* Fe-Co-Pt-Ni compound Fe₆Co₆PtNi [P4mm], +0.5% biaxial strain in the (100) plane: PET-OMat-S (machine-learned potential) E_strained − E_unstrained 0.236 meV per atom, mean biaxial stress (tension positive) 0.668 GPa